DFT results

| Compound | Space group | System | Method | Remark | Mean electron mass [electron masses] |
|---|---|---|---|---|---|
| hexagonal ordered InGa0.5Al0.5O3 | P-6m2 | +1.6% uniaxial deformation along [0001] | PBEsol+D3(BJ) | - | 0.21 |
| tetragonal Ba3GeSe4 | P4/mmm | using the Pb3GeSe4 cell parameters | DFT-PBEsol | - | 0.30 |
| monoclinic HgMnS2 | Cm | - | DFT-PBE | - | 0.15 |
| orthorhombic ordered CsPbCl1.5Br1.5 | Pmmm | +2.4% uniaxial deformation along [010] | DFT-PBEsol | - | 0.21 |
| monoclinic Pb7Bi4Se13 | C2/m | -1% uniaxial deformation along [100] | r2SCAN+rVV10 | - | 0.16 |
| cubic KBiTi2O6 | Fm-3m | pressure: 4 GPa | revPBE | - | 0.29 |
| trigonal YScAlN3 | P3m1 | - | DFT-PBE | - | 0.29 |
| rhombohedral ordered In0.5GaAl0.5O3 | R3 | - | DFT-r2SCAN | - | 0.28 |
| orthorhombic ordered In0.5Al0.5N | Pna2_1 | +1% uniaxial deformation along [010] | DFT-r2SCAN | - | 0.22 |
| monoclinic HfO2 | P21/c | +1.2% biaxial strain in the (001) plane | r2SCAN+rVV10 | - | 1.41 |
| tetragonal Sr2PbSnF8 | P4mm | - | PBE+D3(BJ) | - | 0.67 |
| ilmenite MgSnO3 | - | biaxial ε∥ = -1.5%, (0001) plane | GLLB-SC | - | 0.38 |
| rhombohedral GeSi11 | R3 | - | DFT-r2SCAN | - | 0.27 |
| trigonal Ge2Ga2O5 | P-3m1 | - | rev-vdW-DF2 | - | 0.97 |
| monoclinic InGa5P3As3 | Cm | - | DFT-PBEsol | - | 0.08 |
| trigonal CaSnPbCl6 | P312 | biaxial ε∥ = -2.4%, (0001) plane | DFT-PBEsol | doubtful | 0.61 |
| Pb2AlNbO6 | P4/mmm | - | DFT-PBE | doubtful | 0.40 |
| trigonal MgGe2ZrO5 | P3m1 | - | rVV10 | doubtful | 0.74 |
| monoclinic ordered ZnGa0.5Al1.5O4 | Cm | - | r2SCAN+rVV10 | - | 0.32 |
| ordered MoS0.5Se1.5 | - | free-standing 2D crystal | DFT-PBEsol | - | 0.60 |
| GeSi5N8 | Pm | +0.75% biaxial strain in the (001) plane | DFT-PBE | - | 0.46 |
| Pb2HfZrO6 | P4/mmm | - | DFT-PBE | doubtful | 0.26 |
| tetragonal Sr2MgWO6 | - | - | DFT (LDA) | - | 1.16 |
| Pb5Se3Te2 | C2/m | -0.8% biaxial strain in the (0001) plane | DFT-PBEsol | doubtful: the gap is so narrow that the bands may be inverted | 0.11 |